cubic RbCl(100)/orthorhombic BiGaO₃(100) heterointerface; r2SCAN+rVV10 with HSE06 band edges; valence offset (film less substrate): -0.766 eV; conduction offset (film less substrate): 2.59 eV
SiO₂(110) (I4̄2d)/tetragonal CuInS₂(101) heterointerface; r2SCAN+rVV10 with HSE06 band edges; valence offset (film less substrate): -3.72 eV; conduction offset (film less substrate): 2.91 eV
trigonal MgBr₂(0001)/tetragonal Ag₂BaGeS₄(100) heterointerface; r2SCAN+rVV10 with HSE06 band edges; valence offset (film less substrate): -2.69 eV; conduction offset (film less substrate): 1.14 eV
I41/amd TiO2(112) on P-4m2 AlInP2(100) [zincblende (110)], fit 2; r2SCAN+rVV10 with HSE06 band edges; valence offset (film less substrate): -2.29 eV; conduction offset (film less substrate): -0.881 eV
Pnma YAlO3(100) on Pca21 HfO2(110); r2SCAN+rVV10 with HSE06 band edges; valence offset (film less substrate): -0.440 eV; conduction offset (film less substrate): 0.875 eV
orthorhombic Mg₂SiO₄(101)/rhombohedral B₆As(0001) heterointerface, lattice match 2; r2SCAN+rVV10 with HSE06 band edges; valence offset (film less substrate): -2.78 eV; conduction offset (film less substrate): 0.614 eV
hexagonal BN(0001)/orthorhombic ZnCl₂(010) heterointerface; r2SCAN+rVV10 with HSE06 band edges; valence offset (film less substrate): 2.59 eV; conduction offset (film less substrate): 2.54 eV
P63/mmc MoS2(0001) on P63/mmc BN(0001); r2SCAN+rVV10 with HSE06 band edges; valence offset (film less substrate): 0.891 eV; conduction offset (film less substrate): -3.18 eV